Computed values

ZrNb2ReS8 (P3m1), -1.6% biaxial strain in the (0001) plane / rVV10 / energy difference ΔE with respect to the unstrained lattice 7.309 meV per atom / mean in-plane stress σ∥ (positive = tensile) -3.523 GPa
NaCuC2 (sodium copper carbide) (#123), ε_biax = +2% in the (110) plane / vdW-DF-cx / energy difference ΔE with respect to the unstrained lattice 9.406 meV per atom / mean in-plane stress σ∥ (positive = tensile) 4.269 GPa
Sn2OFBr (Cmme), +5.4% shear strain between [010] and [001] / DFT (LDA) / energy difference ΔE with respect to the unstrained lattice 3.558 meV per atom / shear component of the stress tensor 1.134 GPa
BeZnSe2 (beryllium zinc selenide) (#156), -3% [0001] uniaxial strain / DFT-r2SCAN / energy difference ΔE with respect to the unstrained lattice 8.547 meV per atom / applied uniaxial stress (σ > 0 for tension) -4.521 GPa
intermetallic Mo2Ru3Ni (#187), applied [11-20]–[1-100] shear of +6.75% / GAM (remark: doubtful) / energy difference ΔE with respect to the unstrained lattice 21.44 meV per atom / shear component of the stress tensor 6.930 GPa
ZrGeO4 (Cmmm), +3% biaxial strain in the (001) plane / DFT-PBEsol / energy difference ΔE with respect to the unstrained lattice 21.32 meV per atom / mean in-plane stress σ∥ (positive = tensile) 9.707 GPa
rutile GeO2, +1.6% [110] uniaxial strain / DFT-r2SCAN / energy difference ΔE with respect to the unstrained lattice 3.045 meV per atom / applied uniaxial stress (σ > 0 for tension) 6.959 GPa
AlGa2BN4 (#111), ε_biax = +1.5% in the (001) plane / PET-OMAD-S (machine-learned potential) / energy difference ΔE with respect to the unstrained lattice 4.585 meV per atom / mean in-plane stress σ∥ (positive = tensile) 5.005 GPa